formula  space group  case  method  result
barium molybdenum telluride (BaMo3Te3)  P6_3/m  (Ba_Te + Te_Ba) defect complex, charge: 0  r2SCAN+rVV10  total energy change on exchanging the positions of two nearby atoms 4.86 eV
HZO  Pc  Y(Hf)–Y(Zr), modeled as an ordered alloy  HSE06  transition level (0/2-) above Ev 0.92 eV; transition level (0/2-) below Ec 4.67 eV
V3Cr3Ga2 intermetallic  R32  (11-20) slab, top layer 2 Ga, then 2 V  r2SCAN  workfunction 4.7 eV
Cd2Si2As3P  C2  (110) slab, top layer a half layer of As, then Cd, from the bulk band edges  HSE06  electron affinity 3.1 eV